DFT results

GGA-PBE run on GaAl2P3 in P3m1, (11-20) surface, 7.7 Å film (remark: doubtful: it includes the strain energy of another functional's geometry) finished: surface energy = 0.84 J/m2
LDA run on trigonal SnZnSeTe in P3m1, trigonal, Cu at the Sn position (3-fold site), sublattice concentration 1/8 (remark: doubtful: the moment doesn't fit the electron count, so bands are partly filled on this k-mesh) finished: net spin moment of the cell = 0.554 μB, largest spin moment on one atom = 0.102 μB
EAM (force field) run on ZrW6 in Fmmm finished: volume = 16.5 Å³/atom
PET-OMAD-S (machine-learned potential) run on rhombohedral RuPdSi4 in R-3m, rhombohedral, neutral antisite Si on the Ru sublattice, 24-site supercell, all Δμ = 0 relative to the elemental phases (remark: doubtful: it relaxed to a cell whose proportions differ from the given one's by over 8%) finished: formation energy = 1.72 eV